Simulation summary

| crystal | space group | case | theory | remark | hole mass (harmonic mean over directions) [m_e] |
|---|---|---|---|---|---|
| In4P3Sb | I-42m | - | LDA | doubtful: the gap is so narrow that the bands may be inverted | 0.054 |
| rock-salt lithium fluoride | - | [001] axis strained uniaxially by +1% | PBEsol | doubtful | 2.252 |